DFT results

formula; space group; system; functional; remark; result
Sn₄Zn₂Li₃; P6₃/mmc, hexagonal; r2SCAN structure; r2SCAN + Boltzmann transport with a constant relaxation time; this method missed its lab check on Hall coefficients for a constant mean free path; "ordinary weak-field Hall coefficient at 295 K (negative if electron-like) (field along a) 16.1 ×10⁻¹⁰ m³/C; ordinary weak-field Hall coefficient at 295 K (negative if electron-like) (field along c) 14.4 ×10⁻¹⁰ m³/C; ordinary weak-field Hall coefficient at 295 K (negative if electron-like) (averaged over directions) 15.5 ×10⁻¹⁰ m³/C"
amorphous HfO2 with 6.7 OH per nm²; -; "reaction O-H* + Hf(NMe2)4 → O-Hf(NMe2)3* + HNMe2 (Hf(NMe2)4 = tetrakis(dimethylamido)hafnium) at a full inhibitor layer of 3-hexyne (bound by hexyne + H* → C6H11*; 2.5 per nm²), 1.19 nm² cell"; HSE06-D3(BJ)//r2SCAN+rVV10; "not checked against measurements; a surface atom is drawn up, over an unknown barrier; an unconfirmed saddle; one patch of a glass that a learned potential made; the top may be a constrained point on the way into the layer"; "transition-state energy (relative to the separated reactants) 1.00 eV; activation barrier (from the adsorbed state) 1.79 eV; shift of the transition-state energy by the inhibitor (inhibited less uninhibited surface, each at its best site) 3.05 eV"
trigonal yttrium oxide fluoride; -; point defect As_Y; r2SCAN with HSE06 band edges; -; "highest stable charge 2 e; lowest stable charge -2 e"
InGaZnO₄ (amorphous); -; "H atom (neighbours Ga at 1.60 Å (which has 3 O), Zn at 2.00 Å (3 O), In at 2.40 Å (4 O); nearest O at 2.65 and 2.66 Å) at an O vacancy holding one H (charge +1; as H on metal; the missing O was bonded to 1 In, 1 Ga and 1 Zn; nearest metals Ga at 1.7 Å, Zn at 2.1 Å, In at 2.3 Å, Zn at 2.8 Å and Zn at 3.0 Å)"; r²SCAN; "such values missed their lab check, which had only other elements; a learned potential made the glass"; "quadrupole coupling C_Q of ²H 0.070 MHz; field-gradient asymmetry η 0.24"
wz-Al₀.₇₅Sc₀.₂₅N with a cation-site Y concentration of 8.33%; -; (0001) film at -3% biaxial strain, one quasi-random Al32Sc12Y4N48 cell, lowest unconstrained path found for polarization reversal in 48 formula units; LDA; not checked against measurements; switching barrier 68.2 meV per formula unit
isolated Y⁰–Nb⁰ atom pair; -; lowest electronic state found, relative to the separate atoms; scalar-relativistic CCSD(T); not checked against measurements; "interaction energy (0.3 Å apart) 9832.5 eV; interaction energy (0.45 Å apart) 3348.6 eV; interaction energy (0.5 Å apart) 2387.7 eV; interaction energy (0.6 Å apart) 1314.3 eV; interaction energy (0.7 Å apart) 789.4 eV; interaction energy (0.8 Å apart) 494.6 eV"
fluorinated wurtzite ZnO(10-10), with 11.9 F per nm²; -; ligand transfer F* + GeCl4 → Cl* + GeFCl3, which hands Cl to a top Zn atom (originally bonded to 4 F and 1 O), 1.34 nm² cell; RPBE//r2SCAN+rVV10; "r2SCAN+rVV10 missed its lab check on barriers; the surface is metastable, as it has a lower form"; "activation barrier (from the adsorbed state) 0.62 eV; transition-state energy (relative to the separated reactants) 1.04 eV; reverse barrier (from the adsorbed products) 1.05 eV; overall barrier (largest rise from any state to a later one, desorption included) 1.04 eV"
OH-terminated α-cristobalite SiO₂(101) bearing 4.9 single Si–OH groups per square nanometer; -; "Cl atom (in ClH2OSi; bonded to Si) of the adsorbed product of the step O-SiHCl2* + H2O → O-SiHCl(OH)* + HCl (earlier: SiHCl3 binds at O-H and loses Cl as HCl), coverage 0.61 per nm²"; r2SCAN on r2SCAN+rVV10 geometries; the product may have lower forms; "Bader charge of Cl (ground state) -0.76 e; Bader charge of Cl (with the core hole, counting its charge) 0.04 e; adsorbate's gain of Bader electrons with the core hole (which overstates the charge transfer) 0.10"
thermal ALD of NiSi2 on Si-terminated NiSi2(111) from Ni(acac)2, then Si2Cl6, then H2; -; doses: 10 Pa for 2 s then 100 Pa for 10 s then 100 Pa for 10 s, with 5 s purges, acac: acetylacetonate; a mean-field microkinetic model on r2SCAN+rVV10//rev-vdW-DF2 (worse than guessing on published processes); "this model missed its lab check; the model has no sink for the precursor's carbon, so any that stays limits growth; some by-products' volatility is assumed; saturation is unsure, as dense layers rebuild the surface; no growth of NiSi2, with solid SiO2 favoured; that may be false, as this functional puts deposition too far uphill; not yet steady"; "net Ni growth per cycle (200 °C) 0.00 atoms/nm²; net Si growth per cycle (200 °C) 0.00 atoms/nm²; net Ni growth per cycle (400 °C) 0.017 atoms/nm²; net Si growth per cycle (400 °C) 0.064 atoms/nm²"
titanium diboride; P6/mmm, hexagonal; point defect Ni_Ti, rich limits set by the pure elements or spontaneous vacancies, ignoring other compounds; PBEsol on r2SCAN geometries; "not checked against measurements; may not be converged with the cell's size"; "solution energy (Ti-rich, Ni from bulk Ni) 4.69 eV; solution energy (B-rich, Ni from bulk Ni) 1.30 eV"
dissociative electron capture by gaseous InH₂Cl to give InH₂⁻ and atomic chlorine; -; -; PBE0-D3(BJ)//ωB97X-D3(BJ); not checked against measurements; thermochemical threshold energy at 0 K 2.83 eV
Mo(C₂H₅)Br₃(ads) → Mo(C₂H₄)Br₃(ads) + H(ads) on the Mo(110) surface; -; -; harmonic transition-state theory on RPBE//rev-vdW-DF2; -; "log10 of the forward rate constant in s⁻¹ (200 °C) 5.5; log10 of the forward rate constant in s⁻¹ (300 °C) 6.8; log10 of the forward rate constant in s⁻¹ (400 °C) 7.7; log10 of the backward rate constant in s⁻¹ (300 °C, per site at unit coverages) 1.4"